{"compound": "tetragonal Sr2TiIrO6", "space_group": "P4/mbm, tetragonal", "method": "r²SCAN", "remark": "doubtful: the average over energy may be far from the value at the Fermi level itself, and can even change the other way", "electronic density of states near the Fermi level (within about 0.4 eV) [states/eV per atom]": 0.321}
{"compound": "orthorhombic Re2MoO9", "space_group": "Cmmm, orthorhombic", "method": "PBEsol", "remark": "doubtful", "electronic density of states near the Fermi level (within about 0.4 eV) [states/eV per atom]": 0.298}
{"compound": "trigonal GePtS2Se2", "space_group": "P3m1, trigonal", "system": "(0001)-plane biaxial strain: +1.5%", "method": "PBE+D3(BJ)", "remark": "doubtful: the average over energy may be far from the value at the Fermi level itself, and can even change the other way", "electronic density of states near the Fermi level (within about 0.4 eV) [states/eV per atom]": 0.195}
{"compound": "trigonal NbSeTe", "space_group": "P3m1, trigonal", "method": "PBE+D3(BJ)", "remark": "doubtful", "electronic density of states near the Fermi level (within about 0.4 eV) [states/eV per atom]": 0.798}